Computed values

Q: What does PBEsol give for tetragonal AgCu2I4 (space group P-42m) (at a pressure of 1 GPa)?
A: The volume is 29.6 Å³/atom.

Q: What does HISS give for Al (space group Fm-3m)?
A: The density of states within about 0.2 eV of the Fermi level is 0.330 states/eV per atom and the mean Fermi velocity is 16.51 10⁵ m/s.

Q: What does TASK give for orthorhombic Al5Sb3Te3 (space group Pmm2) (remark: doubtful)?
A: The mean electron mass is 0.39 m_e.

Q: What does PET-OMat-S (machine-learned potential) give for CaVNO2 (space group I4/mcm)?
A: The shear modulus (Hill average) is 108.8 GPa, the Young's modulus (Hill average) is 271.1 GPa, the elastic constant C11 is 282.3 GPa, the elastic constant C12 is 89.86 GPa, the elastic constant C13 is 123.3 GPa and the elastic constant C33 is 393.9 GPa.

Q: What does r²SCAN+rVV10 give for ZnSc2O (space group R-3m)?
A: The energy of formation is -1.74 eV/atom.

Task: estimate the rev-vdW-DF2 result for monoclinic GeFBr (space group C2/m).
Answer: volume 23.8 Å³/atom

Q: What does LDA give for tetragonal MoPt2Cu (space group I4/mmm)?
A: The density of states within about 0.2 eV of the Fermi level is 0.825 states/eV per atom and the mean Fermi velocity is 3.023 10⁵ m/s.

Q: What does vdW-DF-cx give for ScMn2 (space group Fd-3m) (on the lattice of ScOs2)?
A: The theoretical band gap is 0.00 eV.

Task: estimate the PET-OMAD-S (machine-learned potential) result for Pb4SSe2Te (space group Imma) (Imma order with 62% unlike pairs).
Answer: shear modulus (Hill average) 22.30 GPa, Young's modulus (Hill average) 57.95 GPa, highest zone-centre vibration of the computed cell 155.2 cm⁻¹, energy relative to the P2/m order 15.57 meV/atom, Poisson's ratio (Hill average) 0.299 and longitudinal speed of sound in a polycrystal 3.092 km/s

Q: What does PBEsol give for BaPd5 (space group P6/mmm)?
A: The density of states within about 0.2 eV of the Fermi level is 0.937 states/eV per atom.

Q: What does HSE06+D3(BJ) give for triclinic C6Cl4F8N2O6 (space group P-1) (remark: doubtful)?
A: The hole mass (harmonic mean over directions) is 2.827 m_e.

Task: estimate the PBEsol result for Fe4IrNiGe2 (space group P-4m2).
Answer: density 10.78 g/cm³, mean distance to the nearest neighbour 2.476 Å, lattice constant a 3.908 Å, lattice constant c 6.251 Å and mean distance from the Ni site to its 8 nearest neighbours 2.463 Å

Q: What does MACE-MPA-0 (machine-learned potential) give for Ta2Mo4C3 (space group C2/m)?
A: The volume is 12.9 Å³/atom.

Task: estimate the PET-OMat-S (machine-learned potential) result for orthorhombic Cd7Cu (space group Fmmm) (remark: without LO-TO splitting).
Answer: top optical phonon 138 cm-1

Q: What does HSE06 give for tetragonal InVO4 (space group I41/a) (in the unit cell of ScVO4)?
A: The theoretical smallest direct gap is 3.388 eV.

Task: estimate the LDA result for monoclinic BaZrO3 (space group P21/m) (remark: doubtful).
Answer: hole mass (harmonic mean over directions) 3.008 m_e